First-principles data

According to DFT-HSE06, the Y2Ag2Sn(100) surface [No. 127] (11.4 Å film) has a density of states within about 0.2 eV of the Fermi energy of 0.606 states/eV per atom.

According to DFT-r2SCAN, the BaCu2P4(010) surface [No. 70] (10.0 Å film) has an E_vac − EF of 3.70 eV.

According to DFT-HSE06, Li6TaBiO8 [Fmm2] has a D_calc of 5.967 g/cm3, a mean NN distance of 1.982 Å, an a of 12.02 Å, a unit cell dimension b of 12.14 Å, a unit-cell parameter c of 8.536 Å and a mean interatomic distance between bismuth and its 6 nearest neighbouring atoms of 2.096 Å.

According to DFT (LDA), Ta2NiPd3Au2 [No. 21] has a density of states within about 0.4 eV of the Fermi energy of 0.623 states/eV per atom.

At the DFT-HSE06 level, a (100) film of indium phosphide (InP) (about 14 Å thick, with N for the outermost P) shows an electron affinity χ of 4.43 eV.

According to DFT-r2SCAN, the ordered Mg2.5Zn0.5Ga2(110) surface [No. 123] (9.3 Å film) (remark: doubtful: the cells may differ in a second way, such as a distortion that only some of them made, so their differences needn't come from the stated change) has an E_vac − EF of 3.90 eV.

According to HSEsol, the (010) facet of dicopper tin trisulfide (Cu2SnS3) [No. 44] (11.4 Å film) has a calculated direct band gap of 0.807 eV.

At the DFT-PBEsol level, the Sn_As defect in Al6N3P2As [No. 6] (1 in 4) shows a density of states within about 0.4 eV of the Fermi energy of 0.083 states/eV per atom.

At the DFT-PBEsol level, the Co4AgAl5(110) surface [No. 123] (6.0 Å film) shows an E_vac − EF of 4.83 eV.

At the DFT-HSE06 level, the Ag_Au defect (next to 6 Al) in Sr2Au5Al5 [No. 47] (1 in 10) shows a density of states within about 0.4 eV of the Fermi energy of 0.312 states/eV per atom.

According to r²SCAN+rVV10, the Mn_Ir defect in Ca4IrO6 [No. 167] (1 in 4) has a net spin magnetisation per cell of 6 μ_B and a max. atomic spin moment ms of 2.613 μ_B.

According to DFT-HSE06, the (110) surface of CrZn4 [I4/m] (4.2 Å film) has a calculated band gap of 0.00 eV.

According to DFT-r2SCAN, La5NS4 [No. 139] has a heat of formation of -2.22 eV atom⁻¹.

According to DFT-r2SCAN, the CaLaNiCu(010) surface [No. 38] (5.9 Å film) has a calculated band gap of 0.00 eV.

According to OFR2, ordered Ta0.625Nb0.375N [No. 38] has a density of states within about 0.4 eV of the Fermi energy of 0.180 states/eV per atom.

At the DFT-PBEsol level, a neutral B interstitial in Pt2NiCu9 [Cmmm] (24-atom cell, from the pure elements) shows a formation energy E_f of 0.25 eV.